rVV10 gives SbPSSe2 in Cm a highest zone-centre vibration of the computed cell of 340.5 cm⁻¹. LDA predicts that TaMoCuPt in Pmmm (remark: doubtful: it includes the strain energy of another functional's geometry) has an energy of formation of -0.19 eV/atom. r²SCAN predicts that In5PAs2Sb2 in C2/m (remark: without LO-TO splitting) has a top optical phonon of 217 cm-1. r2SCAN+rVV10 gives Sn2TiS2Se4 in P-3m1 a lattice constant a of 3.703 Å, a lattice constant c of 18.22 Å, a density of 5.104 g/cm³ and a mean distance to the nearest neighbour of 2.617 Å. r2SCAN+D3(BJ)-ATM predicts that LiCd2AlO4 in I-42m (at the lattice parameters of LiZn2AlO4) has a mean electronic relative permittivity of 3.755, a long-wavelength refractive index (mean over directions) of 1.938 and a birefringence (extraordinary less ordinary index) of 0.032. HSE03 predicts that SrCaN4 in C2 has a density of states within about 0.2 eV of the Fermi level of 0.406 states/eV per atom. r²SCAN gives PdPt3 in I4/mmm a volume of 15.2 Å³/atom. HSE predicts that CaYNi2 in P4/mmm has a volume of 19.9 Å³/atom. OFR2 gives HfZr4TiN6 in P4mm (remark: doubtful: it includes the strain energy of another functional's geometry) an energy of formation of -1.96 eV/atom. LDA predicts that Lu3GeS2 in P-3m1 (remark: doubtful: it includes the strain energy of another functional's geometry) has an energy of formation of -1.66 eV/atom. r2SCAN+D3(BJ)-ATM gives LaBiSc2O6 in R3 a static permittivity of 43.4. LDA gives TiIn in Pmma a density of states within about 0.4 eV of the Fermi level of 1.141 states/eV per atom.